Simulation summary

unsupported (001) nanosheet comprising 6 cationic layers of t-HfO$_{2}$ (P42/nmc), top and bottom surfaces each with 1 HF added per 25 Å², Miller indices of the 3.6 × 3.6 × 5.2 Å cell | r2SCAN+rVV10 (remark: not checked against measurements) | bulk energy difference ΔE, parent phase minus monoclinic (P21/c) phase: 127.8 meV per cation
α-cristobalite SiO2(101) with 4.9 single silanols per nm², gain peak (mostly the symmetric C-H stretch of CH3 bonded to O) in the infrared difference spectrum (after less before, reacting groups only, field normal to the surface, 20 cm-1 line width) of the step O-H* + SiPh(OMe)3 → O-SiPh(OMe)2* + MeOH, 1.6 nm² cell | r2SCAN+rVV10 (remark: such values missed their lab check in r2SCAN+rVV10; the product may have lower forms) | wave number (harmonic): 3015 cm-1